DFT results

| crystal | space group | functional | result |
|---|---|---|---|
| IrSb2 | Pnnm | DFT (r2SCAN) | plasma frequency 3.62 eV; rms Fermi velocity 6.11 ×10⁵ m/s; resistivity times mean free path 23.6 ×10⁻¹⁶ Ω m²; lowest plasma frequency 2.93 eV; highest plasma frequency 4.56 eV; resistivity times mean free path along best axis 15.7 ×10⁻¹⁶ Ω m² |
| TcCdO4I | C2/m | DFT (r2SCAN) | volume 22.9 Å³/atom |